Computed values

HSE06 run on hexagonal BaPtCu in P-6m2, fixed BaPtZn cell finished: density of electronic states g(E) within roughly 0.2 eV on either side of the Fermi level = 0.292 states/eV per atom, ⟨vF⟩ = 8.174 10⁵ m/s
PBEsol+DMFT run on orthorhombic ScFeO3 in Amm2 (remark: not the ground state) finished: largest local d moment surviving at long times in the paramagnet = 4.672 μ_B, largest instantaneous d-shell magnetic moment = 4.702 μ_B
PET-MAD-S 1.6 (machine-learned potential) run on V4C3 in C2/m finished: B0 = 225 GPa
PET-MAD-S 1.6 (machine-learned potential) run on tetragonal ZnSc2GeN4 in I-4, fixed ZnSc2SnN4 cell finished: lowest optical phonon frequency at Γ (imaginary shown as negative) = 165.9 cm-1
HSE06 run on tetragonal CsKH2I4 in I422, at a pressure of 2 GPa finished: ΔV/V0 = -15.51 %
r²SCAN+rVV10 run on Ge3O4 in P21/c finished: lowest optical phonon frequency at Γ (imaginary shown as negative) = 107.5 cm-1
PET-OMat-S (machine-learned potential) run on cubic Ni6In2N in Fm-3m finished: lowest optical phonon frequency at Γ (imaginary shown as negative) = 88.73 cm-1
MACE-MPA-0 (machine-learned potential) run on rhombohedral BeHg3TeS3 in R3m, -1.6% axial strain in the [1-100] direction (remark: without LO-TO splitting) finished: maximum zone-center phonon frequency (no LO-TO splitting) = 449 cm-1
revPBE0 run on antiperovskite Sr3SnO finished: computed band gap = 0.9 eV
GGA-PBEsol run on monoclinic Ag2Au2SnPbO4 in C2 finished: formation energy per atom = -0.5 eV atom⁻¹
GGA-PBEsol run on Sr2SiGeO6 in P21 finished: lowest optical phonon frequency at Γ (imaginary shown as negative) = 49.33 cm-1, average ε∞ = 3.124, static refractive index n(0) averaged over directions = 1.768
HSE06 run on tetragonal Zr2Si2TeSe in P4mm finished: computed band gap = 0.0 eV